First-principles data

FLaO (F-43m, #216) / r²SCAN / net magnetic moment μ 0.00 μ_B/atom
ZrGaSb (P4/nmm) / r²SCAN / calculated band-gap energy 0.00 eV
LuPt (110) (Cmcm, #63) / PBE / E_surf 1.30 J/m²
neutral OV center in 3C-SiC with a back C atom under (−0.6, −1.6, −1.4)% strain / r2SCAN / zero-phonon transition energy 1.467 eV / HR factor S 1.64 / radiative decay time 18.7 ns
Cl4PdSr (I4/mcm, #140) / HSE06 / calculated lowest direct bandgap 2.62 eV
Ba4Bi2O11Sb2 (Pm, #6) / r²SCAN / formation energy -2.16 eV/atom
MgCu2-type Ru2Sm / r²SCAN (remark: 4f moments left out; the magnetic order is undecided) / highest magnetic moment on any atom 0.22 μ_B / net magnetization 0.08 T / modulus of the electron spin polarization P(EF) 44 % / energy gain of the FM state over the most stable alternative spin configuration 4 meV per magnetic atom
AgAuS2 (P21/c, #14) / HSE06 / calculated band-gap energy 0.52 eV
CuHfSi2 (P4/nmm, #129) / r²SCAN / formation energy -0.47 eV/atom
NC|Si2|CH3 at +1.9% strain with 21×10¹² electrons per cm² / LDA (rigid bands) / ΔEg (Stark) 11 meV / V_gate -1.63 V / CET 1.68 nm
4H-Se2Sn / optB86b-vdW / calculated lowest direct bandgap 0.51 eV; vs lab value: Se2Sn (CdI2 type (C6), P-3m1): smallest direct gap = 1.62 eV (direct transition, optical absorption)
BaAuSi (Immm), (112) surface / r²SCAN / electron work function 2.92 eV